Computed values

Ti₁₀O₁₉ in No. 12 was studied in r²SCAN, where its bulk modulus equals 190 GPa. Within r²SCAN, Mg₂VO₄ in No. 91 is found to have a bulk modulus of 160 GPa. Within r²SCAN, LaW₂SbO₉ in No. 15 is found to have a bulk modulus of 43 GPa. W₄Al in No. 87 was studied in r²SCAN, where its bulk modulus equals 268 GPa. Within r2SCAN+rVV10, HfSnS₃ in No. 11 is found to have a bulk modulus of 24 GPa. Ba₂HfSe₄ in No. 64 was studied in r2SCAN+rVV10, where its bulk modulus equals 53 GPa. Within r2SCAN+rVV10, Sr6Nb2O11 in P1 is found to have a bulk modulus of 90 GPa. K₆FeSb₅S₁₂ in No. 5 was studied in r2SCAN+rVV10, where its bulk modulus equals 19 GPa. SrZn₄Te₅ in No. 198 was studied in r2SCAN+rVV10, where its bulk modulus equals 39 GPa. Within r²SCAN, C14 ScFe₂ in No. 194 is found to have a bulk modulus of 111 GPa. Ti2VSi2 in P4/mbm was studied in r²SCAN, where its bulk modulus equals 152 GPa. Within r²SCAN, ScHf₂N₂ in No. 71 is found to have a bulk modulus of 178 GPa.